Calculated properties

| compound | space group | functional | result |
|---|---|---|---|
| SrBSe3 | P21/c | r2SCAN+rVV10 | average QTAIM atomic volume of Sr 19.9 Å3; average QTAIM atomic volume of B 8.5 Å3; average QTAIM atomic volume of Se 32.5 Å3 |
| BiCrO6U | P-31c, #163 | r2SCAN+U | average QTAIM atomic volume of Bi 18.0 Å3; average QTAIM atomic volume of Cr 7.8 Å3; average QTAIM atomic volume of U 14.3 Å3; average QTAIM atomic volume of O 14.0 Å3 |
| CsCuLa2S3Te | Cmcm, #63 | r2SCAN+rVV10 | average QTAIM atomic volume of Cs 36.9 Å3; average QTAIM atomic volume of La 21.7 Å3; average QTAIM atomic volume of Cu 14.9 Å3; average QTAIM atomic volume of Te 48.8 Å3; average QTAIM atomic volume of S 30.4 Å3 |
| BaIn5La4 | P4/mmm, #123 | DFT (r2SCAN) | average QTAIM atomic volume of Ba 30.5 Å3; average QTAIM atomic volume of La 26.6 Å3; average QTAIM atomic volume of In 37.4 Å3 |